DFT results

Zr2Zn3Al (space group No. 166) by PBEsol -> density 6.86 g/cm³, energy above competing phases -1 meV/atom, states at Fermi level 0.88 per eV per atom